Calculated properties

Formula; Space group; Case; Theory; Remark; Result
AlZr₃HfYN₂; P3m1, no. 156; 15 GPa; LDA+SOC; -; D(E_F) 0.522 states/eV per atom
Al₃GaTi₄; Pmmm, no. 47; ε_biax = +0.5% in the (010) plane; PBE; -; "D(E_F) 0.866 states/eV per atom; average in-plane normal stress (+ tensile, − compressive) 1.114 GPa"
CoB (cobalt monoboride); Cmcm, no. 63; -; PBEsol; -; "D(E_F) 0.346 states/eV per atom; Fermi-surface average of v_F 3.202 10⁵ m/s"
VSe2; P-3m1; -; r²SCAN; "not the ground state; doubtful"; "D(E_F) 0.390 states/eV per atom; Fermi-surface average of v_F 2.556 10⁵ m/s"
SnGe; F-43m, no. 216; -; PBEsol; -; "D(E_F) 0.040 states/eV per atom; Hill-averaged shear modulus G_H 30.29 GPa; aggregate Young's modulus Y (VRH) 76.17 GPa; total energy with respect to the C2/m structure -53.98 meV/atom"
NbN (niobium mononitride); Fm-3m, no. 225; 9 GPa; PBEsol; -; "D(E_F) 0.419 states/eV per atom; Fermi-surface average of v_F 9.100 10⁵ m/s"
MoTaS₂Se₂; P3m1, no. 156; -; LDA; -; D(E_F) 0.502 states/eV per atom
Ag₂Sb₂S₃Te₃; Cm, no. 8; fixed Ag₂P₂S₃Te₃ cell; PBEsol; -; D(E_F) 0.444 states/eV per atom
FeMo; Pm-3m; -; r²SCAN; -; "D(E_F) 0.772 states/eV per atom; Fermi-surface average of v_F 4.241 10⁵ m/s; near-E_F spin polarization 15.17 %; Hill-averaged shear modulus G_H 73.08 GPa; aggregate Young's modulus Y (VRH) 195.4 GPa; C11 260.4 GPa"
hexagonal silver(I) oxide; P-3m1, no. 164; uniaxial strain ε = +1% along [11-20]; PBE; -; "D(E_F) 0.689 states/eV per atom; Fermi-surface average of v_F 3.512 10⁵ m/s; elastic strain energy 0.156 meV/atom; tension-positive uniaxial stress 0.441 GPa"
epsilon-tantalum mononitride; P-62m, no. 189; -; optB86b-vdW; -; D(E_F) 0.093 states/eV per atom
MoTi; Cmmm, no. 65; 8 GPa; PBE; -; "D(E_F) 1.126 states/eV per atom; Fermi-surface average of v_F 4.633 10⁵ m/s"
infinite-layer CoCaO₂; P4/mmm, no. 123; -; PW91+U; -; "D(E_F) 0.294 states/eV per atom; Fermi-surface average of v_F 3.878 10⁵ m/s; near-E_F spin polarization -66.04 %; highest spin moment of any atom 2.524 Bohr magnetons"
FeMnBr₄; -; sheet, fixed MnFeCl₄ cell; PBEsol; -; "D(E_F) 0.786 states/eV per atom; near-E_F spin polarization -99.76 %; highest spin moment of any atom 4.274 Bohr magnetons"
NbTa₂P₃; P-62m, no. 189; 4 GPa; AM05; -; D(E_F) 0.378 states/eV per atom
Al₂CuAg; P2/m, no. 10; ε_biax = +1.2% in the (001) plane; PBE; -; "D(E_F) 0.320 states/eV per atom; Fermi-surface average of v_F 9.030 10⁵ m/s; elastic strain energy 1.814 meV/atom; average in-plane normal stress (+ tensile, − compressive) 1.277 GPa"